HSE06 gives quartz-type germanium dioxide a lattice parameter a of 5.065 Å, a c-axis length of 5.700 Å and a density ρ of 4.116 g/cm^3. Experimentally, it has a = 4.987, c = 5.652 Å (α-quartz type, 299 K) and a density of 4.228 g/cm³ (hexagonal, α-quartz type).
HSE06 gives SrGa<sub>2</sub>S<sub>2</sub>Se<sub>2</sub> (No. 66) a lattice parameter a of 6.178 Å, a cell parameter along the b axis of 10.78 Å, a c-axis length of 10.81 Å, a density ρ of 4.143 g/cm^3 and an average nearest-neighbor distance of 2.449 Å.
HSE06 gives the rubidium barium thallium iodide RbBa<sub>2</sub>TlI<sub>6</sub> (No. 146) a lattice parameter a of 8.994 Å, a c-axis length of 23.36 Å, a density ρ of 4.037 g/cm^3, an average nearest-neighbor distance of 3.474 Å and an average distance d<sub>avg</sub> from Ba to the 6 nearest atoms of 3.458 Å.
HSE06 predicts that LaTaN<sub>2</sub>O (No. 26) has a lattice parameter a of 4.071 Å, a cell parameter along the b axis of 5.667 Å, a c-axis length of 5.741 Å, a density ρ of 9.124 g/cm^3 and an average nearest-neighbor distance of 2.068 Å.
r2SCAN predicts that intermetallic PdCu<sub>2</sub> (No. 12) (-1.2% uniaxial strain along [100]) has a lattice parameter a of 7.929 Å, a cell parameter along the b axis of 3.818 Å, a c-axis length of 5.183 Å, a density ρ of 10.20 g/cm^3, an average nearest-neighbor distance of 2.550 Å and a minimum first-shell distance around Cu of 2.543 Å.
r2SCAN gives Sr<sub>3</sub>SSe<sub>2</sub> (No. 71) a lattice parameter a of 4.378 Å, a cell parameter along the b axis of 6.203 Å, a c-axis length of 13.15 Å, a density ρ of 4.211 g/cm^3, an average nearest-neighbor distance of 3.074 Å and an average distance d<sub>avg</sub> from Sr to the 6 nearest atoms of 3.099 Å.
r2SCAN predicts that Ga<sub>3</sub>PAs<sub>2</sub> (No. 156) (+1.5% uniaxial strain along [0001]) has a lattice parameter a of 3.945 Å, a c-axis length of 9.838 Å, a density ρ of 4.883 g/cm^3, an average nearest-neighbor distance of 2.414 Å, a minimum first-shell distance around As of 2.437 Å and a longest As bond length in the first coordination shell of 2.478 Å.
r2SCAN predicts that intermetallic Ni<sub>3</sub>Zn<sub>3</sub>Ga (No. 166) has a lattice parameter a of 7.973 Å, a c-axis length of 4.927 Å, a density ρ of 8.116 g/cm^3 and an average nearest-neighbor distance of 2.444 Å.